formula	symmetry	system	method	remark	work function [eV]
intermetallic Sc4RuCo	I422	(100) slab, 15.6 Å thick	N12	-	2.2
intermetallic Mo2Al	P-3m1	(10-11) slab, 6.6 Å thick	DFT-PBEsol	-	4.0
intermetallic V5Cr3	P4/mmm	(110) slab, 6.1 Å thick	DFT-PBEsol	-	4.9
Mn2FeSn	F-43m	(110) surface, 4.2 Å film	HISS	doubtful	4.2
ordered Sr2.5Ca0.5Zn2	P4/mmm	(110) slab, 5.4 Å thick	r2SCAN+D3(BJ)-ATM	-	2.7
intermetallic Sc3Pd2Zn	-	(110) slab, approximately 9 Å thick, with Cu on the outermost Pd sites	DFT-PBEsol	-	3.6
Cs2TcBr6	Fm-3m	(110) surface, 14.8 Å film	DFT-PBEsol	-	5.3
La3FeAu	C2/m	(010) surface, 5.7 Å film	DFT-HSE06	doubtful	2.5
B2PSb	R3m	(11-20) surface, 5.2 Å film	DFT-HSE06	-	5.6
intermetallic Hf2Ru	P4/mmm	(110) slab, 9.1 Å thick	HSEsol	-	4.2
intermetallic ZrPd2Cu	-	(100) slab, ~8 Å slab cut parallel to {110} of the tetragonal parent structure, with Au occupying the outermost Cu sites	DFT-r2SCAN	-	4.3
intermetallic MnPdGa2	P4/mmm	(110) slab, 3.9 Å thick	DFT-HSE06	-	4.4
Ta2Al3	Fdd2	(100) surface, 6.8 Å film	DFT (LDA)	-	4.4
intermetallic NbCoNiAl	F-43m	(110) slab, 4.2 Å thick	DFT-PBEsol	-	4.5
TiPtSi2 (titanium platinum silicide)	Pmn21	(100) slab, 10.0 Å thick	r2SCAN+SOC	-	4.4
GdPt2Ge2	P4/nmm	(100) surface, 4.3 Å film	DFT-r2SCAN	-	4.0
intermetallic PdAu2Sn4	C2/m	(010) slab, 4.2 Å thick	DFT-HSE06	-	4.7
TaSnPt2Se8 (tantalum tin platinum selenide)	Pm	two-dimensional structure, 1L	HSE06+D3(BJ)	-	5.1
intermetallic Ti4Nb3Pt2	-	(10-10) slab, thickness ≈ 8 Å, indices referred to the ordered cell	DFT-PBEsol	-	3.9
lanthanum diantimonide	P21/c	(010) slab, 10.9 Å thick	DFT-HSE06	doubtful	3.7
intermetallic TaV4Mo5	P4/mmm	(101) slab, 9.0 Å thick	DFT (LDA)	-	3.7
MgAuSb (magnesium gold antimonide)	-	(110) slab, ~11 Å thick, indexed on the ordered crystal's axes, outermost Mg replaced by Sn	DFT-r2SCAN	doubtful	4.3
SrRhCoSi2 (strontium rhodium cobalt silicide)	I-4m2	(100) slab, 6.0 Å thick	DFT-PBEsol	-	3.8
intermetallic Sc4PtIn3	P4/mmm	(110) slab, 11.4 Å thick	AM05	-	3.2
Hf3Si2 (hafnium silicide)	P4/mbm	(101) slab, 9.6 Å thick	GAM	-	3.6
AuCu2S4Si	I-42m	(100) slab, 10.7 Å thick	r2SCAN+SOC	-	6.2
KTiS2 (potassium titanium sulfide)	R3m	(11-20) slab, 5.3 Å thick	DFT (LDA)	-	3.2
PtSbSe	P213	(001) slab, 6.3 Å thick	rev-vdW-DF2	-	4.8
intermetallic Ta3W	-	(110) slab, thickness ≈ 9 Å	TASK	-	4.6
HfRhPtIn	I-4m2	(100) surface, 6.3 Å film	v2-sregTM	-	4.3
ordered Sb2Se1.5Te1.5	Immm	(010) slab, 9.1 Å thick	DFT-r2SCAN	-	4.3
CHfN2Zr2	I4/mmm	(110) slab, 4.6 Å thick	r2SCAN+D3(BJ)	-	2.5